{"compound": "CsPaO3", "space_group": "Pm-3m", "method": "PBEsol, Reuss's bound at 300 K", "PBEsol Reuss bulk modulus K_R at 300 K [GPa]": 137}
{"compound": "Heusler Ag2ErIn", "method": "PBEsol, Reuss's bound at 300 K", "PBEsol Reuss bulk modulus K_R at 300 K [GPa]": 87.3}